amorphous Ga-Zn-O with Ga:Zn = 1:5, O atom (bonded to 4 Zn; 3.19 Å from the defect) at an O vacancy (charge +2; the missing O was bonded to 4 Zn; nearest metals Zn at 2.3 Å, Zn at 2.4 Å, Zn at 2.6 Å, Zn at 3.3 Å and Zn at 3.4 Å) by HSE06 on r2SCAN geometries (remark: such values missed their lab check; a learned potential made the glass) → C_Q (e²qQ/h) of ¹⁷O -3.41 MHz
interfacial Si at coincident Cu(111)/Ti(0001), 1 solute per 0.66 nm², 4:3 surface unit cell match, twist angle 30°, Ti strain -0.6% and -0.6% by RPBE (remark: the same calculation in r2SCAN missed its lab check; an idealized interface, with no sites tried inside the Ti; the conductor would break within itself first) → Rice-Wang ΔW_sep per solute, solute retained on the cleaved Cu surface (< 0 embrittling) 0.07 eV
amorphous In-Ga-Zn-O (In:Ga:Zn = 1:4:1), Ga atom (bonded to 4 O; 3.24 Å from the defect) at interstitial H (charge -1; as a hydroxyl; nearest metals Ga at 2.5 Å, Ga at 2.5 Å, Ga at 2.7 Å, Ga at 2.9 Å and Zn at 2.9 Å) by r2SCAN meta-GGA (remark: not checked against measurements; a learned potential made the glass; metals trap two of the electrons, and in HSE06 such forms are almost never as stable as charge +1; includes a lasting rearrangement of the glass; without the cell's charged background, about 0.2 eV higher per unit of positive charge; with the core hole its sign may differ) → initial-state chemical shift of the Ga 1s binding energy from its mean in the defect-free film -0.20 eV, ΔEB(Ga 1s, initial state) with respect to the same site in the defect-free cell -0.45 eV
wurtzite GaN, complex of substitutional Mn on the Ga site and substitutional Be on the Ga site (MnGa–BeGa), charge +1, spin 1, about Cs symmetry, nucleus: N with 1 Mn at 1.83 Å and 3 Ga at 2.02 to 2.04 Å, 1.83 Å from the atom with the most spin, mean of 2 alike by r2SCAN on HSE06 geometries → ¹⁴N quadrupole coupling constant e²qQ/h 0.96 MHz, Voronoi spin population of the atom -0.016 electrons
4H-SiC (P6₃mc), complex of substitutional Sc on the Si site and substitutional Sc on the Si site (ScSi–ScSi), Si(k) and Si(k) sites, total magnetization 0 μ_B (q = 0) and 1 μ_B (q = -1), metastable structure at q = -1 by HISS (remark: the spin is unsure; may be a broken-symmetry spin state; such barriers missed their lab check, and real ones can be far lower) → nonradiative hole capture barrier in the Marcus approximation, charge state -1 before capture 0.04 eV
gas-phase formation of Sn(CH₃)₂(OH)₂ and CH₄ from Sn(CH₃)₃(OH) and H₂O by protonolysis by transition-state theory with Eckart tunneling on PBE0-D3(BJ)//ωB97X-D3(BJ) (remark: the same calculation in ωB97M-V missed its lab check on rates) → log10 rate constant (cm3 molecule-1 s-1, 100 °C, high-P limit) -30.8, log10 rate constant (cm3 molecule-1 s-1, 200 °C, high-P limit) -27.3, log10 rate constant (cm3 molecule-1 s-1, 300 °C, high-P limit) -24.9, log10 rate constant (cm3 molecule-1 s-1, 400 °C, high-P limit) -23.2
beta-Si₃N₄, complex of substitutional Ti on the Si site and substitutional C on the Si site (TiSi–CSi), spin-polarized, total moment 0 μB at charge state 0 and 1 μB at charge state -1, not the lowest-energy structure but a metastable one at charge state -1 by r2SCAN meta-GGA (remark: this method missed its lab check) → (0/−) level relative to the valence band maximum 3.12 eV, (0/−) level's depth below the conduction band minimum 1.87 eV
C on Si's site near the interface of nitrided SiO2 on the polar faces of 4H-SiC, interface 2: nitrided SiO₂/4H-SiC(0001̄), C face, depth into amorphous SiO₂: 1.9 Å, site coordination: 4 O by TASK (remark: one site in one model; includes a wider rearrangement of the stack; its rebonding leaves an atom further out short of a bond; involves a charge that breaks a bond of the interface's own; not converged with the cell's size; the same calculation in HSE06 missed its lab check) → 0/-1 trap level above the valence band edge of 4H-SiC 1.08 eV, -1/-2 trap level above the valence band edge of 4H-SiC 1.84 eV
bare Cu(110), ordered monolayer of the amine C4H11N (R-NH2 → RNH2*, R = butyl), 5.58 molecules per nm², 1 per cell by rev-vdW-DF2 (remark: this kind of calculation missed its lab check; such tilts were far too large) → angle between the chain axis and the surface normal 8 °
wurtzite ZnO:Sc with 8.33% cation-site substitution and 4.17% of cation sites vacant for charge compensation, no applied stress, one quasirandom Zn₄₂Sc₄O₄₈ supercell, single-domain homogeneous reversal by way of the h-BN-type structure by DFT-LDA → half of the polarisation reversal 2P_s along the c-axis 79.0 μC cm⁻²
third intermediate in the aqueous cleavage of the Ti-N bond of Ti(NH2)3-NHTi(NH2)3 (a cluster model of a nitrogen-rich nitride of Ti) by HO2⁻ (keeping its O-O bond), 3 further explicit waters, etchant at 1 mol/L, a path on which the metal first binds the new group; at this point: with the bond whole and a new group other than water on the metal by B3LYP-D4/C-PCM → Ti–N distance to the leaving group 2.128 Å
α-cristobalite SiO₂(101) surface with 4.9 single silanol groups per nm², Sb atom (in C4H11N2Sb; bonded to 2 N, and to O of the surface) of the adsorbed product of the step O-Sb(NMe2)2* + H → O-Sb(NMe2)(NMeCH2)* + H2 (earlier: Sb(NMe2)3 binds at O-H and loses NMe2 as HNMe2), surface coverage 0.61 nm⁻² by r2SCAN on r2SCAN+rVV10 geometries (remark: the product may have lower forms) → Bader charge on Sb in the ground state 1.68 e, local spin moment ms(Sb) in the ground state 0.06 μB
Si₀.₅Ge₀.₅(100)-(2×1) surface, each dimer atom capped by one Cl, etch step (*Si)SiCl3 + H(g) → *Si• + SiHCl3(g) (H• breaking the last Si-Si back bond; once the site has reacted with 2 Cl2), Si site with initial bonds d(Si–Cl) = 2.05, 2.06 and 2.06 Å, d(Si–Si) = 2.46 Å, A_cell = 1.22 nm² by r2SCAN+rVV10 (remark: includes the strain of a crowded layer; one random arrangement of the alloy; the saddle covers only part of the step) → zero-point energy correction to the activation barrier, relative to the adsorbed state 0.03 eV, change in zero-point energy from the separated reactants to the transition state 0.06 eV
the reaction MoO2F2* → MoO2F* + F* on Mo(110) precovered with 3.6 C2H5 per nm², 1.12 nm² cell by r2SCAN+rVV10//rev-vdW-DF2 (remark: the same calculation in rev-vdW-DF2 missed its lab check on clean surfaces' barriers) → activation barrier relative to the adsorbed reactant 0.50 eV, ETS relative to the gas-phase reactant -3.95 eV, ETS(covered) − ETS(clean), both relative to the gas phase 0.16 eV
amorphous Ga-Zn-O with Ga:Zn = 1:2, O atom (bonded to 2 Ga and 1 Zn; 3.61 Å from the defect) at an O vacancy holding one H (charge +1; as H on metal; the missing O was bonded to 1 Ga and 3 Zn; nearest metals Ga at 1.8 Å, Zn at 2.3 Å, Zn at 2.4 Å, Zn at 2.5 Å and Zn at 3.6 Å) by HSE06 on r2SCAN geometries (remark: such values missed their lab check; a learned potential made the glass) → C_Q (e²qQ/h) of ¹⁷O 4.78 MHz
solid Al(hmds)2(C7H13N)H (C7H13N has SMILES C1CN2CCC1CC2), molecular solid, P1̄, 2 f.u. per primitive cell, assumed isostructural with the gallium analogue by rev-vdW-DF2 → calculated density 1.085 g/cc, frequency of the lowest optical mode at the Γ point 23 cm⁻¹